First-principles data

formula & space group & case & method & remark & result & experiment \\
\hline
tetragonal Sn$_3$CuO$_4$ & P4mm, #99 & Ga replacing Cu, 1/4 substitution & rVV10 & - & DOS within ~0.4 eV of E$_F$ 0.123 states/eV per atom & - \\
barium orthostannate & - & film with its surfaces parallel to the (001) planes, ca. 13 Å thick & DFT-LDA & - & VBM depth below vacuum 4.07 eV & - \\
tetragonal InGa$_2$PSb$_2$ & I$\bar{4}$m2, #119 & (100)-oriented surface, 4.3 Å slab & PBEsol+D3(BJ) & - & VBM depth below vacuum 4.46 eV & - \\
Bi$_4$Sb$_2$Se$_6$Te$_3$ & - & two-dimensional crystal & HSE & doubtful: it includes the strain energy of another functional's geometry & ΔE$_{mix}$ vs. isostructural 2D Bi$_2$Se$_2$Te and 2D Sb$_2$Se$_2$Te -4.488 meV atom⁻¹ & - \\
AgAuSn & I4mm & (100) surface, 7.3 Å film & revPBE & - & WF 4.06 eV & - \\
ordered GeAs$_{0.5}$P$_{0.5}$ & - & two-dimensional crystal & GGA-PBE & - & mean nearest-neighbour distance 2.401 angstrom; z$_{max}$ − z$_{min}$ of the atomic positions 5.039 angstrom; a 3.738 angstrom; cell length b 21.82 angstrom; P–neighbour distance averaged over the 3 closest atoms 2.385 angstrom; As–neighbour distance averaged over the 3 closest atoms 2.480 angstrom & - \\
orthorhombic PdNiGe$_2$ & Pmn2$_1$, #31 & (100)-oriented surface, 5.3 Å slab & SevenNet-0 (machine-learned potential) & - & surface energy per unit area 0.90 J/m² & - \\
BiSbTe3 & C2/m & sheet, 2 layers & HSE06@PBE & - & EA 4.17 eV & - \\
Sn3Ge3Se3Te2S & Amm2 & - & RPBE & doubtful: it includes the strain energy of another functional's geometry & formation energy referenced to the Amm2 phases of SnGeSeTe and SnGeSeS 8.624 meV atom⁻¹ & - \\
rhombohedral iron palladium & R$\bar{3}$m, #166 & neutral Pd-site vacancy, cell size N$_{atoms}$ = 32 & GGA-PBEsol & - & DOS within ~0.4 eV of E$_F$ 0.977 states/eV per atom; degree of spin polarisation around E$_F$ -61.79 %; total magnetic moment per cell 49.96 Bohr magnetons; largest local spin magnetic moment μ$_{spin}$ 2.881 Bohr magnetons & - \\
orthorhombic LiBiCl$_2$Br$_2$ & Cmmm, #65 & - & r²SCAN+rVV10 & - & electron band mass 0.58 m_e & - \\
orthorhombic CsGdCdTe$_3$ & Cmcm, #63 & Bi replacing Te (3-fold site), 1/18 substitution & PBEsol+U & doubtful & total magnetic moment per cell 42.51 Bohr magnetons; largest local spin magnetic moment μ$_{spin}$ 6.903 Bohr magnetons & - \\
orthorhombic Ti$_2$CoNiSi$_2$ & Pmn2$_1$, #31 & - & GGA-PBEsol & doubtful: it includes the strain energy of another functional's geometry & enthalpy of formation -0.89 eV/atom & - \\
hexagonal NbSiC$_2$ & P6$_3$mc, #186 & N replacing C (next to 1 Nb and 3 Si), 1/16 substitution & PET-OMAD-S (machine-learned potential) & - & substitution energy E$_{sub}$ -1.58 eV & - \\
cadmium telluride & - & (110)-oriented surface, 4.7 Å slab & revPBE & - & computed energy gap 1.99 eV & bulk CdTe (sphalerite, F-43m): band gap = 1.5 eV (at Γ) \\
trigonal PtPd$_2$ & P$\bar{3}$m1, #164 & neutral Pt-site vacancy, cell size N$_{atoms}$ = 24 & PBE+D3(BJ)-ATM & doubtful & DOS within ~0.4 eV of E$_F$ 1.504 states/eV per atom & - \\
monoclinic TiPt$_3$Si$_4$ & Pm, #6 & neutral Si-site vacancy (site 3 of 4), 32-atom supercell, referenced to the pure elements & GGA-PBEsol & - & defect formation enthalpy ΔH$_f$ 2.14 eV & - \\
trigonal SnSi$_2$Ge$_3$ & P3m1, #156 & Al replacing Sn, 1/4 substitution & GGA-PBE & - & a 4.046 angstrom; lattice parameter c 10.11 angstrom; average of the 4 shortest interatomic distances from the doping site 2.469 angstrom; change in average atomic volume -2.317 % & - \\
monoclinic ordered Mg$_{0.5}$Zn$_{0.5}$O & C2/m, #12 & (010)-oriented surface, 4.5 Å slab & RPBE & - & VBM depth below vacuum 3.79 eV & - \\
rhombohedral ordered LiCd$_{0.5}$Zn$_{0.5}$P & R3m, #160 & (11$\bar{2}$0)-oriented surface, 6.3 Å slab & GGA-PBEsol & doubtful: it includes the strain energy of another functional's geometry & surface energy per unit area 0.67 J/m² & - \\
InGaPAs & R3m & C substituting for P, 1 in 7 & GGA-PBE & - & a 4.089 angstrom; lattice parameter c 20.13 angstrom; average of the 4 shortest interatomic distances from the doping site 2.167 angstrom; change in average atomic volume -3.223 % & - \\
monoclinic ordered Bi$_2$Se$_{0.5}$Te$_{2.5}$ & P2/m, #10 & two-dimensional crystal, layer number N = 1 & DFT-LDA & - & EA 4.74 eV & - \\
orthorhombic tantala & Pmmn, #59 & (010)-oriented surface, 19.5 Å slab & HSE06@PBE & - & computed energy gap 2.78 eV & Ta2O5 (phase not stated): band gap = 4.0 eV (n-type) \\
ThHf2O6 & P-31m & neutral Hf interstitial, 27-atom cell, from the pure elements & GGA-PBEsol & - & defect formation enthalpy ΔH$_f$ 3.46 eV & - \\